SnO2 (P42/mnm) with Nb on 6.25% of the Sn sites (1.7×10²¹ cm⁻³), periodic array of neutral dopants, at the undoped r2SCAN lattice, no spin-orbit coupling; HSE06 on r2SCAN geometries (remark: not checked against measurements; one dopant per cell can't show mixed charge states); free carriers per dopant in the host bands: 0.00
interstitial O in a non-crystalline In-Ga-Zn mixed oxide (In:Ga:Zn = 1:3:6 by moles of metal), site mean, E_F set to the CBM, μ = ½E(O2); HSE06 (remark: a learned potential made the glass; not checked against measurements, and a related check on crystals missed); formation energy in charge state 0: 0.96 eV; formation energy in charge state -2: -1.40 eV
fluorosilicate glass (SiOF) with 7% F (modelled as Si36F8O68), one NH3 molecule, at one cell's bottleneck, in a ring of 10 Si and 10 O atoms, centred 1.72 Å from the nearest atom of the undisturbed glass, closest contact N to Si 2.00 Å; transition-state theory on r2SCAN+rVV10 (remark: not checked against measurements; the glass is a bond-switching model; uncertain by an order of magnitude or more; a real film may be far more permeable); log10 P at 200 °C for that cell (dilute-gas permeability P in mol/(m·s·Pa)): -19.5; log10 P at 400 °C for that cell (dilute-gas permeability P in mol/(m·s·Pa)): -18.4; log10 P at 900 °C for that cell (dilute-gas permeability P in mol/(m·s·Pa)): -17.2
the gas-phase dissociation BrNO → NO + Br; ωB97M-V//ωB97X-D3(BJ) (remark: not checked against measurements); ΔE_diss(0 K): 0.98 eV
InGaZnO4 quenched into the amorphous state at 3 K ps⁻¹, O atom (bonded to 3 In and 1 Ga; 4.00 Å from the defect) at interstitial H (charge -1; as H on metal; nearest metals Ga at 1.7 Å, Zn at 1.9 Å, Ga at 2.4 Å, Ga at 2.6 Å and Ga at 3.2 Å); r²SCAN (remark: such values missed their lab check; a learned potential made the glass; usually not the lowest form at this charge); ¹⁷O quadrupole coupling C_Q (eQV_zz/h): -2.66 MHz; asymmetry η_Q of the quadrupole coupling tensor: 0.15
3C-SiC (F-43m) with Sb on 3.12% of the C sites (1.5×10²¹ cm⁻³), periodic array of neutral dopants, at the undoped r2SCAN lattice, no spin-orbit coupling; LAK on r2SCAN geometries (remark: the same calculation in HSE06 missed its lab check); optical mass for the same number of electrons added to the frozen bands of the undoped host: 0.379 m₀; unscreened plasma energy of the undoped host in the rigid-band approximation at the same electron concentration: 2.34 eV
otherwise hydrogen-terminated Si(001) 2x1 surface with rebonded SB-type steps, reaction PH3(g) → PH2* + H* (dissociative adsorption) at two neighbouring rebonded atoms at a step's foot (bare Si and bare Si), A = 4.73 nm² per surface cell; rev-vdW-DF2//r2SCAN+rVV10 (remark: r2SCAN+rVV10 missed its lab check on barriers); activation barrier from the adsorbed state: 0.06 eV; TS energy vs. separated reactants: -1.00 eV; activation energy for the back reaction: 1.56 eV
gaseous Si(iBu)Cl2, name: dichloro(isobutyl)silicon; B2GP-PLYP-D3(BJ)//ωB97X-D3(BJ); adiabatic electron affinity E_ea: 2.14 eV